DFT results

Compound; Method; E − E_initial [eV]
Si: silicon with 1 B and 2 Zn added, and 1 Si removed, in charge state +1, structure 486622; PBEsol; 0.26